Simulation summary

Crystal & Theory & Remark & Minimum energy thermochemically required for the reaction at 0 K [eV] \\
\hline
reaction HfCl₃(OH)(g) + e⁻ → HfCl₂(OH)⁻(g) + Cl(g) & CCSD(T)//ωB97X-D3(BJ) & not checked against measurements & 4.08 \\
gas-phase F⁺ formation via e⁻ + MnF → Mn + F⁺ + 2e⁻ & PBE0-D3(BJ)//ωB97X-D3(BJ) & not checked against measurements & 22.17 \\
electron-impact ion-pair formation from gas-phase GaH₂ giving GaH⁺ and H⁻ & B2GP-PLYP-D3(BJ)//ωB97X-D3(BJ) & not checked against measurements & 9.48 \\
gas-phase dissociative electron attachment e⁻ + SiH2(NEtMe) → SiH2 + NEtMe⁻ & r²SCAN-D4//ωB97X-D3(BJ) & not checked against measurements & 2.56 \\
H⁻ production by DEA to gas-phase BH(PH₃) with B(PH₃) as the neutral fragment & B2GP-PLYP-D3(BJ)//ωB97X-D3(BJ) & not checked against measurements; a ground state's spin is unsure & 3.41 \\
gas-phase dissociative ionization e⁻ + TiCp2 → TiCp + Cp⁺ + 2 e⁻ & PBE0-D3(BJ)//ωB97X-D3(BJ) & not checked against measurements; a ground state's spin is unsure & 12.97 \\
gas-phase dissociative ionization e⁻ + PdCp → Pd⁺ + Cp + 2 e⁻ & r²SCAN-D4//ωB97X-D3(BJ) & not checked against measurements; a structure keeps a stray imaginary mode & 10.44 \\
the gas-phase dissociative electron attachment e⁻ + GeCl(OH) → GeCl + OH⁻ & CCSD(T)//ωB97X-D3(BJ) & not checked against measurements & 2.70 \\